Formula  Case  Theory  Remark  Thermodynamic threshold energy at 0 K [eV]
the gas-phase dissociative ionization e⁻ + CoF(OH) → CoF + OH⁺ + 2 e⁻  -  CCSD(T)//ωB97X-D3(BJ)  not checked against measurements; a ground state's spin is unsure  17.36
the gas-phase dissociative ionization e⁻ + AlH(NH3) → AlH⁺ + NH3 + 2 e⁻  -  r2SCAN-D4//ωB97X-D3(BJ)  not checked against measurements  8.62
the gas-phase dissociative electron attachment e⁻ + Hacac → CH3C(O)CHC(CH2)OH⁻ + H  parent molecule: acetylacetone (enol)  CCSD(T)//ωB97X-D3(BJ)  not checked against measurements  1.77
gas-phase dissociative electron attachment e⁻ + Cu(allyl)2 → Cu(allyl) + allyl⁻  -  r2SCAN-D4//ωB97X-D3(BJ)  not checked against measurements  1.46
electron-impact polar dissociation of Fe(OH) gas to OH⁻ + Fe⁺  -  PBE0-D3(BJ)//ωB97X-D3(BJ)  not checked against measurements; a ground state's spin is unsure  9.59
gas-phase dissociative electron attachment e⁻ + Al(OiPr)2 → Al(OiPr) + OiPr⁻  -  B2GP-PLYP-D3(BJ)//ωB97X-D3(BJ)  not checked against measurements  1.08
the gas-phase dissociative ionization e⁻ + InMe(dmae) → InMe⁺ + dmae + 2 e⁻  dmae: 2-dimethylaminoethoxo  PBE0-D3(BJ)//ωB97X-D3(BJ)  not checked against measurements  9.51
gas-phase dissociative electron attachment e⁻ + SnH2(OMe2) → SnH2⁻ + Me2O  -  B2GP-PLYP-D3(BJ)//ωB97X-D3(BJ)  not checked against measurements  -0.43